## TiO2 [P3121], P substituting for O, 1 in 18
GGA-PBE results
M_tot per cell: 1 Bohr magnetons
max. atomic spin moment ms: 0.387 Bohr magnetons